{"compound": "hydroxylated α-cristobalite SiO2(101) (single silanols, 4.9 OH/nm²)", "system": "band of the wag of CH2 bonded to C and N (2 modes per cell) at the reacting site after the step O-H* + SiMe3(NC4H8) → O-SiMe2(NC4H8)* + CH4, 1.6 nm² surface cell", "method": "DFT (PBEsol)", "remark": "such values missed their lab check in r2SCAN+rVV10; the product may have lower forms", "harmonic freq. (intensity-weighted avg.) [cm-1]": 1307}